Relaxed structures from a DFT study of Ru substituting for Mo at the coincidence interface of tetragonal MoSi2(110) with β-Si3N4(0001)

They can include metastable forms and reference structures, such as a clean host or a free molecule. Learned potentials proposed many of the starting structures, and made any amorphous part.

A slab (Mo17N32RuSi60), relaxed in r2SCAN with the first 23 atoms held:
110
Lattice="6.7653 3.9183 0 -6.7868 3.9183 0 0 0 36.77" pbc="T T F"
N -0.237 2.461 15.292
N -4.623 2.764 15.269
Si 3.913 4.116 15.349
N -2.154 6.42 15.278
Si 1.504 2.248 15.356
Si 1.093 5.274 15.412
N 2.167 3.876 15.477
N 2.047 1.276 16.677
Si -4.085 3.576 16.692
N 4.467 5.071 16.654
Si -1.153 2.476 16.771
N -2.33 3.887 16.775
N 0.05 5.395 16.824
Si -1.728 5.633 16.766
Si 1.743 1.267 18.424
Si 4.189 4.919 18.395
Si -0.14 4.968 18.615
Si -2.494 3.752 18.793
Mo 1.912 6.416 18.927
Mo -0.333 2.449 19.139
Si 2.005 3.74 19.099
Si 6.443 3.812 19.066
Mo -2.563 6.351 19.054
Ru -6.415 3.917 6.145
N 2.058 3.816 6.496
N -0.309 1.883 6.75
Si 1.4 2.064 6.695
Si 1.061 5.368 6.712
N -2.014 6.507 6.721
N -4.867 2.927 6.834
Si 3.721 3.812 6.981
N -2.304 3.836 7.964
Si -1.33 2.337 8.06
Si -4.051 3.724 8.132
Si -1.621 5.499 8.052
N 2.122 1.46 8.198
N 4.224 4.956 8.161
N 0.111 5.2 8.166
N -0.337 2.353 9.538
Si 1.444 2.246 9.589
N -4.62 2.852 9.568
N 2.151 3.863 9.585
Si 3.905 4.031 9.63
Si 1.127 5.308 9.585
N -2.089 6.358 9.563
N 1.933 1.384 11.029
Si -1.306 2.433 10.994
Si -4.116 3.69 11.009
N -2.35 3.869 10.985
N 4.428 4.907 11.029
N 0.14 5.313 11.031
Si -1.624 5.49 11.001
N -0.312 2.428 12.436
N -4.622 2.831 12.443
N -2.109 6.361 12.442
Si 1.453 2.25 12.467
N 2.172 3.869 12.497
Si 3.935 4.056 12.473
Si 1.122 5.299 12.485
N 1.956 1.382 13.893
Si -1.288 2.449 13.891
Si -4.111 3.679 13.875
N -2.348 3.877 13.93
N 4.438 4.931 13.886
N 0.125 5.307 13.93
Si -1.635 5.503 13.889
Si -3.727 3.095 21.122
Si 3.069 1.778 21.21
Si 5.295 3.09 21.207
Si 0.799 5.724 21.198
Mo 0.807 0.475 21.292
Si -1.467 1.788 21.251
Si 0.805 3.095 21.253
Mo -1.462 4.404 21.27
Mo 3.049 4.415 21.295
Si -2.578 3.758 23.449
Si 1.932 1.135 23.497
Mo -0.33 2.446 23.523
Mo 4.189 2.445 23.532
Si 1.942 3.761 23.468
Si 6.459 3.756 23.469
Si -0.344 5.05 23.472
Si 4.177 5.055 23.504
Mo 1.928 6.362 23.509
Si -1.439 1.79 25.745
Si -3.724 3.103 25.73
Si 0.804 3.089 25.744
Si 0.799 5.723 25.732
Mo 0.811 0.487 25.759
Si 3.073 1.795 25.773
Si 5.318 3.095 25.773
Mo -1.454 4.4 25.771
Mo 3.056 4.41 25.776
Mo -0.313 2.429 28.003
Si -2.566 3.758 28.019
Si 1.946 3.766 28.024
Si -0.345 5.043 28.017
Si 4.167 5.051 28.02
Mo 1.915 6.38 28
Si 1.909 1.121 28.062
Mo 4.195 2.445 28.052
Si 6.48 3.769 28.068
Si -1.466 1.823 30.213
Si -3.7 3.07 30.211
Si 0.786 3.125 30.219
Mo -1.429 4.352 30.184
Mo 3.03 4.458 30.185
Si 0.815 5.685 30.213
Si 3.133 1.832 30.329
Si 5.255 3.058 30.33

A slab (Mo17N32RuSi60), relaxed in r2SCAN with the first 23 atoms held:
110
Lattice="6.7653 3.9183 0 -6.7868 3.9183 0 0 0 36.77" pbc="T T F"
N -0.237 2.461 15.292
N -4.623 2.764 15.269
Si 3.913 4.116 15.349
N -2.154 6.42 15.278
Si 1.504 2.248 15.356
Si 1.093 5.274 15.412
N 2.167 3.876 15.477
N 2.047 1.276 16.677
Si -4.085 3.576 16.692
N 4.467 5.071 16.654
Si -1.153 2.476 16.771
N -2.33 3.887 16.775
N 0.05 5.395 16.824
Si -1.728 5.633 16.766
Si 1.743 1.267 18.424
Si 4.189 4.919 18.395
Si -0.14 4.968 18.615
Si -2.494 3.752 18.793
Mo 1.912 6.416 18.927
Mo -0.333 2.449 19.139
Si 2.005 3.74 19.099
Si 6.443 3.812 19.066
Mo -2.563 6.351 19.054
Si 1.309 5.368 6.337
N 2.363 3.841 6.405
Ru -0.732 4.582 6.354
N -4.567 2.774 6.639
N -1.98 6.365 6.715
N -0.193 2.603 6.753
Si 1.441 2.482 6.926
Si 4 3.836 6.9
Si -4.138 3.62 7.995
N -2.368 3.87 8.038
N 1.988 1.396 8.12
Si -1.284 2.458 8.111
N 4.455 4.92 8.143
N -0.007 5.231 8.225
Si -1.694 5.545 8.231
N -4.646 2.84 9.524
N 2.146 3.866 9.494
Si 1.086 5.304 9.529
Si 1.436 2.232 9.596
N -0.326 2.386 9.585
Si 3.899 4.085 9.621
N -2.191 6.392 9.651
N 1.929 1.375 11.014
Si -1.313 2.45 11.021
Si -4.127 3.673 10.972
N -2.359 3.876 10.987
N 4.404 4.938 11.032
N 0.129 5.323 11.02
Si -1.637 5.494 11.041
N -0.314 2.425 12.447
N -4.625 2.833 12.426
Si 1.45 2.245 12.463
N 2.164 3.868 12.466
Si 3.925 4.063 12.474
Si 1.115 5.305 12.471
N -2.112 6.371 12.464
N 1.955 1.381 13.886
Si -1.291 2.449 13.901
Si -4.113 3.676 13.868
N -2.348 3.877 13.926
N 4.429 4.935 13.885
N 0.127 5.307 13.924
Si -1.633 5.503 13.902
Si -3.728 3.095 21.122
Si 3.069 1.779 21.21
Si 5.295 3.091 21.207
Si 0.798 5.725 21.199
Mo 0.807 0.475 21.292
Si -1.467 1.789 21.251
Si 0.805 3.096 21.253
Mo -1.462 4.404 21.27
Mo 3.048 4.415 21.295
Si -2.578 3.758 23.449
Si 1.932 1.135 23.497
Mo -0.33 2.446 23.523
Mo 4.189 2.445 23.532
Si 1.942 3.761 23.469
Si 6.459 3.756 23.469
Si -0.345 5.05 23.472
Si 4.177 5.056 23.505
Mo 1.928 6.363 23.509
Si -1.439 1.791 25.745
Si -3.724 3.103 25.73
Si 0.804 3.089 25.744
Si 0.799 5.724 25.733
Mo 0.811 0.487 25.759
Si 3.073 1.796 25.773
Si 5.318 3.095 25.773
Mo -1.454 4.4 25.771
Mo 3.056 4.41 25.776
Mo -0.313 2.429 28.004
Si -2.566 3.758 28.019
Si 1.946 3.766 28.024
Si -0.345 5.043 28.018
Si 4.167 5.051 28.02
Mo 1.915 6.381 28
Si 1.909 1.121 28.062
Mo 4.194 2.445 28.052
Si 6.48 3.769 28.068
Si -1.466 1.823 30.214
Si -3.7 3.07 30.211
Si 0.785 3.125 30.219
Mo -1.429 4.352 30.184
Mo 3.03 4.458 30.185
Si 0.815 5.686 30.213
Si 3.133 1.833 30.328
Si 5.255 3.058 30.33

A slab (Mo17N32RuSi60), relaxed in r2SCAN with the first 23 atoms held:
110
Lattice="6.7653 3.9183 0 -6.7868 3.9183 0 0 0 36.77" pbc="T T F"
N -0.237 2.461 15.292
N -4.623 2.764 15.269
Si 3.913 4.116 15.349
N -2.154 6.42 15.278
Si 1.504 2.248 15.356
Si 1.093 5.274 15.412
N 2.167 3.876 15.477
N 2.047 1.276 16.677
Si -4.085 3.576 16.692
N 4.467 5.071 16.654
Si -1.153 2.476 16.771
N -2.33 3.887 16.775
N 0.05 5.395 16.824
Si -1.728 5.633 16.766
Si 1.743 1.267 18.424
Si 4.189 4.919 18.395
Si -0.14 4.968 18.615
Si -2.494 3.752 18.793
Mo 1.912 6.416 18.927
Mo -0.333 2.449 19.139
Si 2.005 3.74 19.099
Si 6.443 3.812 19.066
Mo -2.563 6.351 19.054
Ru -3.287 4.465 6.046
N 2.288 3.769 6.494
N -2.109 6.223 6.622
Si 1.598 2.006 6.737
N -0.058 2.292 6.678
N -4.547 2.743 6.694
Si 3.957 3.771 6.858
Si 1.471 5.221 6.929
Si -1.133 2.337 7.941
N -2.319 3.848 7.87
Si -4.147 3.665 8.127
N 4.511 4.834 8.08
N 0.233 5.231 8.132
Si -1.52 5.462 8.056
N 1.976 1.333 8.321
N -0.333 2.434 9.542
N 2.222 3.846 9.547
N -2.015 6.325 9.527
Si 1.427 2.243 9.633
N -4.585 2.8 9.599
Si 3.997 4.01 9.573
Si 1.182 5.274 9.635
Si -1.306 2.438 10.982
Si -4.112 3.693 11.02
N -2.35 3.871 10.963
N 4.464 4.888 10.994
N 0.159 5.284 11.036
Si -1.603 5.472 11
N 1.927 1.381 11.06
N -0.315 2.435 12.433
N -4.614 2.828 12.447
N -2.095 6.357 12.424
Si 1.449 2.25 12.485
N 2.183 3.867 12.485
Si 3.948 4.053 12.454
Si 1.136 5.294 12.501
N 1.957 1.381 13.898
Si -1.288 2.448 13.892
Si -4.109 3.679 13.883
N -2.347 3.878 13.92
N 4.441 4.927 13.872
N 0.126 5.306 13.927
Si -1.635 5.504 13.891
Si -3.728 3.095 21.122
Si 3.068 1.779 21.21
Si 5.295 3.091 21.207
Si 0.798 5.725 21.199
Mo 0.807 0.475 21.292
Si -1.467 1.789 21.251
Si 0.804 3.096 21.254
Mo -1.462 4.404 21.27
Mo 3.048 4.415 21.295
Si -2.578 3.758 23.449
Si 1.932 1.135 23.497
Mo -0.33 2.446 23.524
Mo 4.189 2.446 23.532
Si 1.941 3.762 23.469
Si 6.459 3.756 23.469
Si -0.345 5.05 23.472
Si 4.177 5.056 23.505
Mo 1.927 6.363 23.509
Si -1.44 1.791 25.746
Si -3.724 3.104 25.73
Si 0.803 3.09 25.744
Si 0.799 5.724 25.733
Mo 0.811 0.488 25.759
Si 3.073 1.796 25.773
Si 5.318 3.096 25.773
Mo -1.455 4.401 25.772
Mo 3.056 4.41 25.776
Mo -0.313 2.429 28.004
Si -2.566 3.759 28.019
Si 1.946 3.767 28.025
Si -0.345 5.044 28.018
Si 4.167 5.052 28.02
Mo 1.915 6.381 28
Si 1.909 1.122 28.062
Mo 4.195 2.446 28.052
Si 6.48 3.77 28.069
Si -1.466 1.824 30.214
Si -3.7 3.07 30.212
Si 0.785 3.126 30.219
Mo -1.428 4.353 30.184
Mo 3.03 4.459 30.185
Si 0.815 5.686 30.213
Si 3.132 1.833 30.328
Si 5.254 3.059 30.33

A slab (Mo17N32RuSi60, net moment 2 μB), relaxed in r2SCAN with the first 23 atoms held:
110
Lattice="6.7653 3.9183 0 -6.7868 3.9183 0 0 0 36.77" pbc="T T F"
N -0.237 2.461 15.292
N -4.623 2.764 15.269
Si 3.913 4.116 15.349
N -2.154 6.42 15.278
Si 1.504 2.248 15.356
Si 1.093 5.274 15.412
N 2.167 3.876 15.477
N 2.047 1.276 16.677
Si -4.085 3.576 16.692
N 4.467 5.071 16.654
Si -1.153 2.476 16.771
N -2.33 3.887 16.775
N 0.05 5.395 16.824
Si -1.728 5.633 16.766
Si 1.743 1.267 18.424
Si 4.189 4.919 18.395
Si -0.14 4.968 18.615
Si -2.494 3.752 18.793
Mo 1.912 6.416 18.927
Mo -0.333 2.449 19.139
Si 2.005 3.74 19.099
Si 6.443 3.812 19.066
Mo -2.563 6.351 19.054
Ru -6.447 3.977 6.187
N 2.096 3.825 6.493
N -0.314 2.059 6.729
Si 1.378 2.152 6.714
Si 1.109 5.353 6.729
N -2.011 6.508 6.726
N -4.772 2.873 6.77
Si 3.754 3.833 6.982
N -2.324 3.863 7.992
Si -1.332 2.389 8.058
Si -4.072 3.699 8.103
Si -1.615 5.502 8.056
N 2.057 1.432 8.182
N 4.257 4.968 8.164
N 0.122 5.2 8.165
N -0.34 2.373 9.544
Si 1.434 2.243 9.591
N -4.622 2.847 9.567
N 2.159 3.858 9.574
Si 3.916 4.038 9.629
Si 1.129 5.304 9.589
N -2.085 6.363 9.564
N 1.93 1.382 11.027
Si -1.308 2.439 10.997
Si -4.117 3.688 11.003
N -2.352 3.873 10.993
N 4.43 4.911 11.032
N 0.14 5.309 11.034
Si -1.624 5.49 11.001
N -0.312 2.429 12.439
N -4.623 2.832 12.443
N -2.108 6.362 12.443
Si 1.453 2.249 12.466
N 2.173 3.869 12.496
Si 3.936 4.057 12.473
Si 1.123 5.299 12.486
N 1.956 1.382 13.893
Si -1.288 2.449 13.891
Si -4.111 3.679 13.873
N -2.348 3.877 13.933
N 4.438 4.931 13.887
N 0.125 5.307 13.931
Si -1.635 5.503 13.889
Si -3.727 3.095 21.122
Si 3.069 1.778 21.209
Si 5.295 3.09 21.207
Si 0.799 5.724 21.198
Mo 0.807 0.475 21.292
Si -1.467 1.788 21.251
Si 0.805 3.095 21.253
Mo -1.462 4.403 21.27
Mo 3.049 4.415 21.295
Si -2.578 3.757 23.449
Si 1.932 1.135 23.496
Mo -0.329 2.446 23.523
Mo 4.189 2.445 23.532
Si 1.942 3.761 23.468
Si 6.459 3.756 23.469
Si -0.344 5.05 23.471
Si 4.177 5.055 23.504
Mo 1.928 6.362 23.509
Si -1.439 1.79 25.745
Si -3.724 3.103 25.73
Si 0.804 3.089 25.744
Si 0.799 5.723 25.732
Mo 0.811 0.487 25.759
Si 3.073 1.795 25.773
Si 5.318 3.095 25.772
Mo -1.454 4.4 25.771
Mo 3.056 4.409 25.776
Mo -0.313 2.428 28.003
Si -2.566 3.758 28.019
Si 1.946 3.766 28.024
Si -0.345 5.043 28.018
Si 4.167 5.051 28.02
Mo 1.915 6.38 28
Si 1.909 1.121 28.062
Mo 4.195 2.445 28.051
Si 6.48 3.769 28.068
Si -1.466 1.823 30.213
Si -3.7 3.069 30.211
Si 0.785 3.125 30.219
Mo -1.429 4.352 30.184
Mo 3.03 4.458 30.185
Si 0.815 5.685 30.213
Si 3.133 1.833 30.328
Si 5.255 3.057 30.329
